compound  space group  functional  result
Y5Cu3  P-1  r2SCAN meta-GGA  worst-axis ρ0λ 40.9 ×10⁻¹⁶ Ω m²; current spin polarization -10 %
SnIn4  C2/m, monoclinic  r2SCAN meta-GGA  worst-axis ρ0λ 9.84 ×10⁻¹⁶ Ω m²
Pt6HfMg5  Cmmm, orthorhombic  r2SCAN meta-GGA  real part of the dielectric constant at a wavelength of 633 nm -10; Im(ε) at 633 nm 18
TbBiNi2O6  R3  r2SCAN+U  hole effective mass in the ab plane 6.8 m0; hole effective mass along the c axis 4.9 m0
RhY3C4  Immm, orthorhombic  r2SCAN meta-GGA  L* 71; redness (a*) 3; b* (CIELAB color) 0.00; colour coordinate C* (CIELAB) 3
Au4CuPd2  C2/m, monoclinic  r2SCAN meta-GGA  electric field gradient Vzz at Pd -1.64 ×10²¹ V/m²; electric field gradient asymmetry η at the palladium nucleus 0.01; magnitude of e²qQ/h at the Pd site 26.2 MHz; position of the highest-frequency peak in the palladium NQR spectrum 7.86 MHz; electric field gradient Vzz at Cu 0.85 ×10²¹ V/m²; electric field gradient asymmetry η at the copper nucleus 0.23
BiGdO2Br2  P4mm, tetragonal  r2SCAN+rVV10  number of 5d electrons per gadolinium atom in filled states 1.2; gadolinium 5d band centre (filled states only, valence band top at zero) -2.79 eV; number of 4f electrons per gadolinium atom in filled states 7.1; gadolinium 4f band centre (filled states only, valence band top at zero) -3.22 eV; number of 6s electrons per bismuth atom in filled states 1.8; bismuth 6s band centre (filled states only, valence band top at zero) -8.21 eV
Zr4Mg5  I4/mmm, tetragonal  r2SCAN meta-GGA  elastic tensor component C11 113 GPa; elastic tensor component C12 14.5 GPa; elastic tensor component C13 53.5 GPa; elastic tensor component C33 80.9 GPa; elastic tensor component C44 59.9 GPa; elastic tensor component C66 25.9 GPa
NbCa2N3  C2/c, monoclinic  r2SCAN meta-GGA  hole mass 7° off [10−1] 0.32 m0; hole mass 26° off [101] 1.2 m0; hole effective mass along [010] 1.3 m0
SnAg2KF8  P2/m, monoclinic  r2SCAN meta-GGA  ΔHf -2.17 eV atom⁻¹
C14H28Co3N6O20P4  P-1, triclinic  r2SCAN+rVV10 shifted to the HSE06 gap  refractive index n for 589 nm light polarised at 40° to the c axis 1.58; refractive index at 589 nm for light polarized at 24° to b 1.63; index of refraction at 589 nm along a principal axis tilted 29° from a 1.64
WCa2O5  Pnma, orthorhombic  r2SCAN meta-GGA  CBM effective mass 1.30 m0
Fe3V4Sc2C3  C2/c, monoclinic  r2SCAN meta-GGA  atomic volume 12.2 Å³ per atom
RhRu3La2Ge4  P-4m2, tetragonal  r2SCAN meta-GGA  Ru–Ge nearest-neighbor distance 2.43 angstrom; Rh–Ge nearest-neighbor distance 2.45 angstrom; La–Ru nearest-neighbor distance 3.31 angstrom
AgSrP2O7  P21/c, monoclinic  HSE06 hybrid DFT  largest absolute integrated magnetization in any Ag atomic sphere 0.55 μB
InNi5Y12  Immm, orthorhombic  r2SCAN meta-GGA  unscreened Drude plasma frequency ħω_p 1.63 eV; lowest unscreened intraband plasma energy over electric-field directions 1.56 eV; lowest plasmon energy 12.32 eV; negative of the ratio of the real to the imaginary part of the permittivity at 633 nm 0.13; solar energy absorption of an opaque layer 43 %; luminous transmittance of a 10 nm thick film 28 %
GaNiMg4  I4/mcm, tetragonal  r2SCAN meta-GGA  interband imaginary permittivity ε″ at 0.5 eV 54; interband imaginary permittivity ε″ at 0.75 eV 59; interband imaginary permittivity ε″ at 1 eV 45; interband imaginary permittivity ε″ at 1.25 eV 30; interband imaginary permittivity ε″ at 1.5 eV 26; interband imaginary permittivity ε″ at 2 eV 15
La6SnS4  Cmcm  HSE06 hybrid DFT  theoretical energy gap 0.00 eV
CdBiO3  R3, rhombohedral  r2SCAN meta-GGA  theoretical energy gap 1.16 eV
LiFeF3  P21/m  r2SCAN+U  separation of the two highest valence bands in the VBM spin channel 1.56 eV
AuNa3Ge4  Pmmn, orthorhombic  r2SCAN meta-GGA  theoretical SOC-corrected band gap 0.00 eV
GaCo3Sc4  P4/mmm, tetragonal  r2SCAN meta-GGA  net magnetization 0.19 T; degree of spin polarisation at the Fermi energy 24 %
rock-salt scandium monophosphide  -  r2SCAN meta-GGA  elastic tensor component C11 228 GPa; elastic tensor component C12 40.0 GPa; elastic tensor component C44 57.3 GPa
YNiO3  R-3c  r2SCAN+U  real part of the dielectric constant at a wavelength of 633 nm 2.1; Im(ε) at 633 nm 3.3